{"formula": "monoclinic hafnium oxide", "sg": "P2_1/c", "case": "As on the Hf site, charge -2, spin 1/2, about C1 symmetry, nucleus: O with 3 Hf at 2.04 to 2.14 Å, 2.86 Å from the atom with the most spin", "xc": "PBEsol on HSE06 geometries", "remark": "this charge is never the stable one", "isotropic ¹⁷O hyperfine coupling a [MHz]": -12.5, "axial ¹⁷O hyperfine coupling b (A∥ = a + 2b) [MHz]": -1.28, "quadrupole coupling eQVzz/h of ¹⁷O [MHz]": 0.81, "net spin on the atom (in its Voronoi cell) [electrons]": 0.016}
{"formula": "neutral Al atom interacting with a neutral Os atom in vacuum", "case": "spin-polarized (unrestricted), lowest state found", "xc": "scalar-relativistic r2SCAN", "net number of unpaired spins (1.2 Å apart)": 1, "net number of unpaired spins (1.3 Å apart)": 1, "net number of unpaired spins (1.6 Å apart)": 3, "net number of unpaired spins (1.8 Å apart)": 3, "net number of unpaired spins (2 Å apart)": 3, "net number of unpaired spins (2.2 Å apart)": 3}
{"formula": "reaction MoCl* + H* → Mo* + HCl* on Mo(111)", "xc": "r2SCAN+rVV10//rev-vdW-DF2", "remark": "the same calculation in rev-vdW-DF2 missed its lab check; freeing the products takes more than this barrier; the saddle is mainly another motion than the bond's breaking; a reactant or product has no intact minimum", "activation barrier from the separately adsorbed reactants [eV]": 2.80}
{"formula": "Ti6 cluster on Cu(100)", "case": "prior to any reaction with the substrate", "xc": "r2SCAN+rVV10", "remark": "this method missed its lab check; a larger cell may hold a lower, longer shape; rests on an intact structure that is metastable against reacting with the surface; its magnetic state differs between methods", "energy of the heaped or upright form less the flat-lying form [eV]": 0.48}
{"formula": "amorphous InGaZnO4 of low density (5.53 g/cm³)", "case": "O atom (neighbours Ga at 1.84 Å (which has 4 O), Ga at 1.86 Å (4 O), Zn at 2.22 Å (5 O)), defect-free, quenched sample 1, 1 eV broadening, energy scale calibrated to ZnO's measured peak", "xc": "r2SCAN with half a core hole", "remark": "not checked against measurements; a learned potential made the glass", "peak cross-section of the O K-edge absorption (1st of 4 peaks) [Mb]": 1.22, "peak cross-section of the O K-edge absorption (2nd of 4 peaks) [Mb]": 1.16, "peak cross-section of the O K-edge absorption (3rd of 4 peaks) [Mb]": 0.82, "peak cross-section of the O K-edge absorption (4th of 4 peaks) [Mb]": 0.42}
{"formula": "polar orthorhombic (Pca21) Hf0.5Zr0.5O2 with Y on 3.12% of the cation sites and Ta on 3.12% of the cation sites", "case": "stress-free, one quasi-random Hf15Zr15YTaO64 cell, uniform polarization reversal through the tetragonal structure", "xc": "r2SCAN", "remark": "not checked against measurements", "switching barrier [meV per formula unit]": 56.7, "energy of the reversed state relative to the start, with the dopants left in place [meV per formula unit]": -1.1, "spontaneous polarization (half the charge switched along c) [μC/cm²]": 51.4}
{"formula": "aqueous reaction H2O2 + H16OSi10 (SMILES O[SiH]1[SiH]2[SiH2][SiH]3[SiH2][SiH]([SiH2]2)[SiH2][SiH]1[SiH2]3) → H2O + H16O2Si10 (SMILES O[Si]1(O)[SiH]2[SiH2][SiH]3[SiH2][SiH]([SiH2]2)[SiH2][SiH]1[SiH2]3)", "case": "1 mol dm⁻³ in pure water, undissociated forms, no explicit solvent", "xc": "LC-ωPBE-D3(BJ)/SMD//B3LYP-D4", "remark": "checked against only a few measurements", "Gibbs energy of reaction at 25 °C [kJ/mol]": -432.9}
{"formula": "h-boron nitride", "sg": "P6_3/mmc", "case": "vacancy on the N sublattice complexed with a H interstitial, at the measured lattice, charge -1, C1 but nearly Cs symmetry, local vibrational mode: the only one, mainly a stretch of B-H", "xc": "r2SCAN", "isotope shift of the harmonic wavenumber (D in place of the defect's H) [cm-1]": -724.9, "harmonic H/D wavenumber ratio (D in place of the defect's H)": 1.355, "isotope shift of the harmonic wavenumber (¹⁰B in place of ¹¹B at a B 1.17 Å from the defect's H) [cm-1]": 11.1}
{"formula": "formation of Al(CH3CH(CH2)CH3)* and (Cp)* from Al(CH3CH(CH2)CH3)(Cp)* on Al3Sc(111) with a terminating layer of Al and Sc atoms", "xc": "rev-vdW-DF2", "remark": "this method missed its lab check", "activation barrier from the adsorbed reactant [eV]": 0.16}
{"formula": "gaseous Ta(SH)4⁻", "case": "singlet, anion of: tetrakis(sulfanyl)tantalum", "xc": "ωB97X-D3(BJ)", "remark": "a ground state's spin is unsure", "zero-point energy [eV]": 1.016}
{"formula": "low quartz (silica)", "case": "vacancy on the O sublattice, charge +1, spin 1/2, about C1 symmetry, nucleus: O with 2 Si at 1.61 Å, 3.58 Å from the atom with the most spin", "xc": "PBEsol on HSE06 geometries", "remark": "this charge is never the stable one", "isotropic ¹⁷O hyperfine coupling a [MHz]": -3.75, "axial ¹⁷O hyperfine coupling b (A∥ = a + 2b) [MHz]": -0.66, "quadrupole coupling eQVzz/h of ¹⁷O [MHz]": -5.15, "net spin on the atom (in its Voronoi cell) [electrons]": 0.011}
{"formula": "bare Co(0001)", "case": "H2 adsorbed on a full inhibitor layer of bis(dimethylamino)dimethylsilane (bound by SiMe2(NMe2)2 → SiC6H17N2* + ½ H2; 0.7 per nm²), 1.47 nm² cell", "xc": "rev-vdW-DF2//r2SCAN+rVV10", "remark": "r2SCAN+rVV10 missed its lab check on layers' densities and losses; includes a rearrangement of the surface", "molecular adsorption energy (negative if bound) [eV]": -0.12}
{"formula": "gas-phase ion-pair formation e⁻ + BMe2(OEt) → BMe2⁺ + OEt⁻ + e⁻", "xc": "r2SCAN-D4//ωB97X-D3(BJ)", "remark": "not checked against measurements", "thermochemical threshold energy at 0 K [eV]": 10.06}
{"formula": "Si", "sg": "Fd-3m", "case": "interstitial Cu at the Lomer edge dislocation, Burgers vector 1/2⟨110⟩, line along ⟨110⟩, glide plane (001), core structure: 5/7 ring, one defect per 15.4 Å of line", "xc": "dielectric-dependent r2SCAN hybrid on r2SCAN geometries", "remark": "the same calculation in r2SCAN missed its lab check; the crystal between the cell's cores is strongly sheared", "binding energy to the dislocation (positive if they attract, charge +1) [eV]": 0.28}
{"formula": "ferroelectric o-phase (Pca21) Hf0.5Zr0.5O2 (001) layer between two grounded Ru (0001) contacts", "case": "film thickness 8 cation planes, ordered cation arrangement, misfit strain taken up by hcp Ru, sharp interfaces, no domain walls, P measured from cubic fluorite", "xc": "r2SCAN+rVV10", "remark": "not checked against measurements; the electrode is strained by up to 5.9%", "out-of-plane zero-field polarization of the structure in the film's middle (counted from cubic fluorite) [μC/cm²]": 58.6, "electric displacement field in the film's middle [μC/cm²]": 59.2, "out-of-plane strain in the film's middle (relative to the bulk at the same in-plane lattice) [%]": -0.2}
{"formula": "intermetallic Ca2In", "sg": "Pnma", "case": "at the r2SCAN equilibrium geometry, lattice constants ordered b < a < c", "xc": "r2SCAN + spin-orbit coupling + Boltzmann transport with a constant mean free path", "remark": "the same calculation in r2SCAN missed its lab check", "apparent carrier density from the size of the mean Hall coefficient at 295 K [×10²² cm⁻³]": 1.82, "Hall mobility at 295 K per nm of mean free path [cm²/(V s)]": 0.751}
{"formula": "reaction AlH2(acac)* → AlH(acac)* + H* on Ru(0001)", "case": "acac: acetylacetonate", "xc": "rev-vdW-DF2", "remark": "this method puts whole depositions too far uphill", "reaction energy (each species adsorbed separately) [eV]": -0.02}
{"formula": "rock-salt ZrN(001) / hcp Ru(0001) junction", "case": "lower crystal first, 3:5 ratio of surface cells, max. strain 1.1%, 14° between close-packed directions of adjacent crystals", "xc": "RPBE", "remark": "the same calculation in r2SCAN missed its lab check; an idealized interface", "work of adhesion (between the lower ZrN and the upper Ru) [J/m²]": 1.76}
{"formula": "clean (100) surface of TiN", "case": "surface N atom (bonded to 5 Ti, and to Si of the adsorbate; level with the adsorbate-free surface's top heavy atom; one of 2 alike) beside reacted trisilylamine (rearranged), adsorbed at an areal density of 0.86/nm²", "xc": "r2SCAN ΔSCF on r2SCAN+rVV10 geometries", "remark": "its lab check passed, but had no case like this; other products may be lower", "core-level N 1s binding energy (from the Fermi level, calibrated to one measured line) [eV]": 397.11, "core-level N 1s binding-energy shift (relative to the substrate's own line) [eV]": -0.11, "initial-state part of the N 1s shift (relative to the substrate's own line) [eV]": -0.24, "final-state (screening) part of the N 1s shift (relative to the substrate's own line) [eV]": 0.13}
{"formula": "bcc W(110) / L10 TiAl(101) junction", "case": "stack given from the bottom up, 12/6 in-plane cell matching, maximum strain 2.4%, parallel close-packed rows", "xc": "r2SCAN + Landauer transport", "remark": "this method missed its lab check on sharp joins of pure metals; an idealized interface; may not be converged; its magnetic state is unsure", "specific resistance [fΩ m²]": 2.80, "mean electron reflection probability (incident from the lower W) [%]": 72.8, "mean electron reflection probability (incident from the upper TiAl) [%]": 51.5, "Landauer conductance per area [×10¹⁵ S/m²]": 0.2217}
{"formula": "a-InGaZnO (In:Ga:Zn = 1:1:2)", "case": "Zn atom (bonded to 4 O; 2.94 Å from the defect) at interstitial H (charge -1; as H on metal; nearest metals Zn at 1.7 Å, In at 1.9 Å, Zn at 2.3 Å, Zn at 2.9 Å and Ga at 3.1 Å)", "xc": "LAK on r2SCAN geometries", "remark": "such values missed their lab check; a learned potential made the glass; usually not the lowest form at this charge; includes a lasting rearrangement of the glass", "quadrupole coupling C_Q of ⁶⁷Zn [MHz]": 29.0}
{"formula": "hexagonal gallium nitride", "case": "Y on the Ga site, neutral defects, 1 × 10²⁰ cm⁻³, directionally averaged", "xc": "PBEsol (partly with r2SCAN force constants) + T-matrix and Boltzmann transport", "remark": "the same calculation in r2SCAN missed its lab check; from a small supercell, whose images affect the defect strongly", "lattice thermal conductivity at 300 K (with only the defect's mass change) [W/(m K)]": 202, "lattice thermal conductivity at 300 K (with only the defect's force-constant change) [W/(m K)]": 128}
{"formula": "Zr vacancy on Si-terminated C49 ZrSi2(130)", "case": "bulk-terminated, minimum-surface-energy termination", "xc": "RPBE + transition-state theory with r2SCAN vibrations", "remark": "the same calculation in r2SCAN missed its lab check on pure metals' adatoms; its lowest form is Si vacancy plus Zr vacancy plus Si adatom; a lower path may exist; a lower form of the defect may exist; this ideal face wouldn't be stable in equilibrium", "log10 of the defect's own diffusion coefficient in cm²/s at 300 °C (along [001])": -23.0, "log10 of the surface mass-transport diffusivity δD in cm³/s at 100 °C (along [001], stoichiometric crystal)": -46.7, "log10 of the surface mass-transport diffusivity δD in cm³/s at 300 °C (along [001], stoichiometric crystal)": -33.7, "log10 of the surface mass-transport diffusivity δD in cm³/s at 400 °C (along [001], stoichiometric crystal)": -30.1}
{"formula": "bare W(110)", "case": "reaction pyridine → C5H4N* + H* (by C-H scission), 1.13 nm² cell, gas at 10 Pa", "xc": "transition-state theory on optB88-vdW//r2SCAN+rVV10", "remark": "r2SCAN+rVV10 missed its lab check on sticking probabilities", "Arrhenius activation energy of the reaction from the adsorbed state (250 °C) [eV]": 0.64, "log10 of the rate constant of the reaction from the adsorbed state in s⁻¹ (250 °C)": 7.4, "log10 of the reverse rate constant in s⁻¹ (250 °C)": 4.4, "log10 of the reaction probability per collision (250 °C)": 0.0}